DFT results

Au/Al(100) (single adatom) | PBEsol (remark: the same calculation in r2SCAN+rVV10 missed its lab check on barriers) | lowest hopping diffusion barrier: 1.056 eV | E_a (exchange mechanism, adatom with surface atom): 0.376 eV